Ti₂Rh (Cmcm) | r2SCAN+SOC | DOS within ~0.4 eV of E_F 0.862 states/eV per atom